YbSnGe (space group Cmcm)
functional: phonons alone in r2SCAN, at 300 K
mean free path of electrons at 300 K in r2SCAN: 5.5 nm

SiP2 (space group P-3m1)
functional: r2SCAN
formation energy: 0.16 eV per atom

Na3HgTl (space group R3m, No. 160)
functional: PBEsol
phonon-limited resistivity at 300 K: 34.9 μΩ cm

SbSiTe3 (space group R-3, No. 148)
functional: r2SCAN+D4
volume: 32.8 Å³ per atom